First-principles data

* (100) CoHfPt$_2$ surface [I4/mmm], d$_{slab}$ = 3.9 Å: r2SCAN (remark: doubtful: it includes the strain energy of another functional's geometry) surface energy σ 2.41 J m⁻²
* (100) NaPSe$_3$ surface [P-1], d$_{slab}$ = 11.8 Å: HSE06 electron affinity χ 3.92 eV